Simulation summary

Task: estimate the HSE06 result for LiBa3RuIrO9 [P63mc].
Answer: theoretical Eg (direct) 1.66 eV

Q: What does r²SCAN give for Na3SmTm2O6 [C2/m] (remark: 4f levels left out)?
A: The E_above_hull is 19 meV per atom and the volumetric mass density is 6.60 g/cm3.

Task: estimate the r²SCAN+rVV10 result for SbSe2 [C2/m].
Answer: density of states effective mass of holes 2.4 m_e, valence-band effective DOS at 300 K 9.5e+19 cm⁻³ and energy spacing of the two uppermost valence bands 0.18 eV

Q: What does HSE06 give for CuNi2Se3 [P21/m]?
A: The theoretical energy band gap is 0.00 eV.

Task: estimate the r²SCAN result for FePt5Cu2 [I4/mmm].
Answer: formation enthalpy -0.23 eV atom⁻¹

Task: estimate the r²SCAN+rVV10 result for Ca6IrSb2 [P-62m].
Answer: theoretical band gap including spin-orbit coupling 0.00 eV

Q: What does r²SCAN give for GdYO2Te [I4mm]?
A: The maximum spin moment within an atomic sphere is 6.85 μB.

Task: estimate the HSE06 result for Ba7Ir6O19 [C2/m].
Answer: theoretical Eg (direct) 1.11 eV